DFT results

When an ordered monolayer of the silanetriol C11H24O3Si (O-H* + R-Si(OH)3 → O-Si(OH)2R* + H2O, R = undec-10-enyl) on OH-covered (0001) face of α-Al2O3 bearing 15.3 bridging OH groups per square nanometre is calculated with optB88-vdW on rev-vdW-DF2 geometries (remark: this kind of calculation missed its lab check; the silanes aren't cross-linked), the most favorable packing density by energy per molecule (3.41 or 5.11) is 3.41 molecules/nm².
We ran rev-vdW-DF2 on an ordered monolayer of the amine C8H19N (R-NH2 → RNH2*, R = octyl) on clean β-Ga2O3 (010) surface (remark: this kind of calculation missed its lab check; at one density or more, includes a rearrangement of the surface) and found that its surface density that minimises the energy per adsorbed molecule (1.46, 2.91 and 4.37 compared) is 1.46 molecules/nm².
We ran optB88-vdW on rev-vdW-DF2 geometries on an ordered monolayer of the carboxylic acid C13H23F3O2 (R-COOH → RCOO* + H*, R = 12,12,12-trifluorododecyl, H* on a surface anion) on unmodified AlN (10-10) surface (remark: this kind of calculation missed its lab check) and found that its surface density that minimises the energy per adsorbed molecule (2.59, 3.24 and 4.32 compared) is 3.24 molecules/nm².
When an ordered monolayer of the phosphonic acid C2H7O3P (R-PO(OH)2 → RPO3H* + ½ H2, R = ethyl) on bare Pt(111) surface is calculated with rev-vdW-DF2 (remark: this kind of calculation missed its lab check; at one density or more, includes a rearrangement of the surface), the surface density that minimises the energy per adsorbed molecule (3.75, 4.28 and 5 compared) is 3.75 molecules/nm².